HSE run on HfO2 (Pca21), Sr on Hf's site next to Sr on Hf's site, charge -1, spin 1/2, about C1 symmetry, nucleus: Hf with 7 O at 2.01 to 2.29 Å, 2.09 Å from the atom with the most spin (remark: the electron may be partly the host's own) finished: spin density integrated over the atom's Voronoi cell = -0.011 electrons, s-projected spin magnetization within the atom's PAW sphere = -0.001 electrons, site-projected net spin of p character (PAW sphere) = -0.001 electrons, d contribution to the site's PAW-sphere spin magnetisation = -0.010 electrons
HSE run on 4H-carborundum, As-Be pair (As(Si)–Be(Si)), 4H polytype, charge 0, spin 1/2, on the hexagonal site of Si and the quasi-cubic site of Si, about C1 symmetry, nucleus: Si with 4 C at 1.86 to 1.90 Å, 1.86 Å from the atom with the most spin, the 2nd highest in isotropic coupling's size of 3 such finished: spin density integrated over the atom's Voronoi cell = 0.006 electrons, s-projected spin magnetization within the atom's PAW sphere = -0.003 electrons, site-projected net spin of p character (PAW sphere) = -0.006 electrons, d contribution to the site's PAW-sphere spin magnetisation = 0.009 electrons